[PBEsol] N1 Sc1 Sn1 Zr1 [P63mc, No. 186]: bulk modulus = 134 GPa
[LDA] Ge1 Mo1 Ni1 [P-6m2, No. 187]: formation energy = -0.14 eV/atom
[PBEsol+DMFT] S2 Se4 Ti2 Zr1 [C2, No. 5]: largest lasting moment of a d shell in the paramagnet = 0.042 μB, largest instantaneous moment of a d shell = 1.448 μB
[r²SCAN] Al1 Ir2 Y1 Zr1 [I-4m2, No. 119], -1.2% [001] uniaxial strain: volume = 19.8 Å³/atom